MgCuSn [P4/nmm]
functional: r2SCAN, for the best-conducting or the mean polarisation
lowest plasmon resonance energy (max-conductivity or avg. polarization): 1.96 eV

PdAsS [P213]
functional: r2SCAN, for the best-conducting or the mean polarisation
remark: above a zero of ε1 at 0.31 eV that is too damped to count
lowest plasmon resonance energy (max-conductivity or avg. polarization): 20.26 eV

Pb5Tl2Zr2C [P-3m1, No. 164]
functional: r2SCAN, for the best-conducting or the mean polarisation
lowest plasmon resonance energy (max-conductivity or avg. polarization): 12.99 eV

Hf2B3Cl [P-3m1]
functional: r2SCAN+rVV10, for the best-conducting or the mean polarisation
lowest plasmon resonance energy (max-conductivity or avg. polarization): 22.87 eV

NiSnTe [F-43m], wavelength: 633, thickness: 10
functional: PBEsol, for the best-conducting or the mean polarisation
lowest plasmon resonance energy (max-conductivity or avg. polarization): 16.01 eV

SnCu2Li [P6_3/mmc, No. 194]
functional: r2SCAN, for the best-conducting or the mean polarisation
remark: above a zero of ε1 at 1.91 eV that is too damped to count
lowest plasmon resonance energy (max-conductivity or avg. polarization): 13.86 eV

LuRh3C [Pm-3m]
functional: r2SCAN, for the best-conducting or the mean polarisation
lowest plasmon resonance energy (max-conductivity or avg. polarization): 8.02 eV

Zn2Ni3Si4 [P-3m1, No. 164]
functional: r2SCAN, for the best-conducting or the mean polarisation
remark: above a zero of ε1 at 2.09 eV that is too damped to count
lowest plasmon resonance energy (max-conductivity or avg. polarization): 18.28 eV

In2Li16S7 [I4/mmm, No. 139], wavelength: 633, thickness: 10
functional: r2SCAN, for the best-conducting or the mean polarisation
lowest plasmon resonance energy (max-conductivity or avg. polarization): 1.30 eV

ZrSCl [Pmmn]
functional: r2SCAN, for the best-conducting or the mean polarisation
lowest plasmon resonance energy (max-conductivity or avg. polarization): 2.45 eV

KSrNb2O6 [P4/mmm]
functional: r2SCAN, for the best-conducting or the mean polarisation
lowest plasmon resonance energy (max-conductivity or avg. polarization): 1.77 eV

NaLi5Sn2 [I-42d]
functional: r2SCAN, for the best-conducting or the mean polarisation
lowest plasmon resonance energy (max-conductivity or avg. polarization): 1.99 eV

HgLi2Na5 [P4/mmm, No. 123]
functional: r2SCAN, for the best-conducting or the mean polarisation
lowest plasmon resonance energy (max-conductivity or avg. polarization): 6.79 eV

ScIrSn [P-62m]
functional: r2SCAN, for the best-conducting or the mean polarisation
lowest plasmon resonance energy (max-conductivity or avg. polarization): 1.38 eV

Y6Se5 [C2/m, No. 12]
functional: r2SCAN, for the best-conducting or the mean polarisation
lowest plasmon resonance energy (max-conductivity or avg. polarization): 12.39 eV

Zr2N2Po [P63/mmc]
functional: r2SCAN+rVV10, for the best-conducting or the mean polarisation
lowest plasmon resonance energy (max-conductivity or avg. polarization): 1.12 eV

AlNi2Si3 [C222_1, No. 20]
functional: r2SCAN, for the best-conducting or the mean polarisation
lowest plasmon resonance energy (max-conductivity or avg. polarization): 20.01 eV

ScZrTi2Ni2 [Pmc21]
functional: r2SCAN, for the best-conducting or the mean polarisation
remark: above a zero of ε1 at 0.50 eV that is too damped to count
lowest plasmon resonance energy (max-conductivity or avg. polarization): 14.92 eV

Au2YLi [Fm-3m, No. 225]
functional: r2SCAN, for the best-conducting or the mean polarisation
lowest plasmon resonance energy (max-conductivity or avg. polarization): 11.89 eV

MoTiC2 [R-3m, No. 166]
functional: r2SCAN, for the best-conducting or the mean polarisation
remark: above a zero of ε1 at 1.95 eV that is too damped to count
lowest plasmon resonance energy (max-conductivity or avg. polarization): 13.33 eV

Al2PtBa [Cmcm, No. 63]
functional: r2SCAN, for the best-conducting or the mean polarisation
lowest plasmon resonance energy (max-conductivity or avg. polarization): 11.75 eV

Ga37Zn2Rh5 [P422, No. 89], wavelength: 633, thickness: 10
functional: r2SCAN, for the best-conducting or the mean polarisation
lowest plasmon resonance energy (max-conductivity or avg. polarization): 14.92 eV

DyS (dysprosium monosulfide) [Fm-3m, No. 225]
functional: r2SCAN, for the best-conducting or the mean polarisation
lowest plasmon resonance energy (max-conductivity or avg. polarization): 3.10 eV

Th2SiP [R-3m, No. 166]
functional: r2SCAN, for the best-conducting or the mean polarisation
lowest plasmon resonance energy (max-conductivity or avg. polarization): 1.01 eV

GaNiGe [F-43m, No. 216]
functional: r2SCAN, for the best-conducting or the mean polarisation
lowest plasmon resonance energy (max-conductivity or avg. polarization): 16.89 eV

Mo3SiP2 [P-6m2], wavelength: 633, thickness: 10
functional: r2SCAN, for the best-conducting or the mean polarisation
lowest plasmon resonance energy (max-conductivity or avg. polarization): 22.23 eV

IrCaSb [Pnma, No. 62]
functional: r2SCAN, for the best-conducting or the mean polarisation
lowest plasmon resonance energy (max-conductivity or avg. polarization): 16.35 eV

ZnRh3 [I4/mmm, No. 139]
functional: r2SCAN, for the best-conducting or the mean polarisation
lowest plasmon resonance energy (max-conductivity or avg. polarization): 22.92 eV

AlPdMg2 [P6_3/mmc, No. 194], wavelength: 532, thickness: 10
functional: PBEsol, for the best-conducting or the mean polarisation
lowest plasmon resonance energy (max-conductivity or avg. polarization): 13.85 eV

Pd4Mg3Sb4 [P-43m, No. 215], wavelength: 633, thickness: 10
functional: PBEsol, for the best-conducting or the mean polarisation
lowest plasmon resonance energy (max-conductivity or avg. polarization): 2.33 eV

Ga3Mg2Li [P-3m1, No. 164]
functional: r2SCAN, for the best-conducting or the mean polarisation
lowest plasmon resonance energy (max-conductivity or avg. polarization): 13.24 eV

CuS [P-6m2]
functional: r2SCAN, for the best-conducting or the mean polarisation
lowest plasmon resonance energy (max-conductivity or avg. polarization): 1.71 eV